Computed values

HSE06 + transition-state theory with a kT/h prefactor predicts that Si dangling bond back-bonded to two Si and one O near the HfSiO₄/Si(001) interface (0.6 Å into the Si from interface 2, the lower (001) face of Si against HfSiO4, total charge 0, reaction: Si-H → bare Si + H in a nearby bond) (remark: one path at one site in one model; the products have a lower arrangement; this method missed its lab check) has a common logarithm of the zero-point-corrected back-reaction rate in s⁻¹ at 125 °C of 7.0 and a common logarithm of the zero-point-corrected back-reaction rate in s⁻¹ at 400 °C of 9.6.